Simulation summary

We ran rev-vdW-DF2 on Cl3 Si1 in C2/m (strained +2.25% in shear between [010] and [100]) and found that its calculated smallest direct gap is 4.888 eV.
When S4 Sn1 Ti1 in Imma is calculated with MACE-MPA-0 (machine-learned potential), the lowest optical phonon at the zone centre (negative if imaginary) is -54.72 cm⁻¹.
When Cr1 Hf1 N3 Ti1 in Imm2 is calculated with PBE, the density is 8.695 g/cm³, the mean distance to the nearest neighbour is 2.116 Å, the lattice constant a is 3.073 Å, the lattice constant b is 4.367 Å, the lattice constant c is 9.118 Å and the mean distance from the Cr site to its 6 nearest neighbours is 2.149 Å.
We ran PBE+D3(BJ) on CsCNTe in Pnma and found that its mean electron effective mass is 0.90 electron masses.
We ran PBE on Ag5 Pd1 Sn2 in Pmm2 and found that its volume is 18.8 Å³ per atom.
When In2TeSe in R3m is calculated with MACE-MPA-0+D3(BJ) (machine-learned potential), the lowest optical phonon at the zone centre (negative if imaginary) is 37.04 cm⁻¹.
We ran r²SCAN on O9 Sr3 Ti2 Zr1 in P4/mmm and found that its lattice constant a is 4.011 Å, its lattice constant c is 11.94 Å, its density is 5.133 g/cm³ and its mean distance to the nearest neighbour is 2.130 Å.
When ordered SnS0.5Se0.5 in P2_1/c is calculated with LDA, the energy relative to the Pmn21 order is 1.934 meV/atom.
When a sheet of W2S3Se (+1.5% uniaxial strain along a shortest lattice vector) is calculated with GFN1-xTB (tight binding), the energy relative to the unstrained cell is 2.247 meV/atom and the uniaxial stress, positive in tension is 1.562 N/m.
When a sheet of S2 W1 is calculated with r²SCAN, the mean distance to the nearest neighbour is 2.409 Å, the height between the outermost atoms is 3.117 Å, the lattice constant a is 3.182 Å and the mean distance from the S site to its 3 nearest neighbours is 2.409 Å.
We ran revPBE+D3(BJ)+U on a sheet of SnCuO2 (+1.2% uniaxial strain in its plane, at right angles to a shortest lattice vector) (remark: doubtful) and found that its work function is 5.12 eV.
When Cd1 Mg1 O4 Zn2 in Pm (under biaxial strain of +3% in the (100) plane) is calculated with PET-OMat-S (machine-learned potential), the volume is 13.5 Å³ per atom.